DFT results

wurtzite MgTe by the RPA on a second structure type (on r2SCAN's orbitals) → relative energy of the rock-salt form by the RPA 50 meV per atom